First-principles data

[r²SCAN] monoclinic HfO2 (space group #14), hafnium-site calcium complexed with a hydrogen interstitial (Ca_Hf–H_i), charge -1, atom: Ca with 1 H at 2.17 Å and 7 O at 2.24 to 2.37 Å, part of the defect: Bader charge of Ca (ground state) = 1.55 e